Calculated properties

Formula	Space group	Method	Average DOS within approximately ±0.4 eV of the Fermi level [states/eV per atom]
La$_5$GeSe$_4$	I4/m, No. 87	HISS	0.382